First-principles data

formula  functional  remark  activation energy including any defect formation [eV]
cobalt diffusion in the Cu lattice  DFT-r2SCAN  this method missed its lab check  1.98